Computed values

## LaInCaTe3 (Cmcm)
HSE results
calculated density: 4.640 g/cm³
mean nearest-neighbour distance: 3.104 Å
unit-cell parameter a: 4.655 Å
unit cell dimension b: 16.25 Å
c: 12.80 Å
mean distance d_avg of the 4 nearest atoms from the Ca site: 3.081 Å